{"formula": "MgCdScGa3O8", "sg": "R3m", "case": "on the lattice of MgCdAlGa3O8", "xc": "PBEsol", "calculated direct gap E_g,dir [eV]": 2.607}
{"formula": "orthorhombic NaOH", "case": "under +5.4% shear between [100] and [010]", "xc": "PBEsol+D3(BJ)", "calculated direct gap E_g,dir [eV]": 2.778}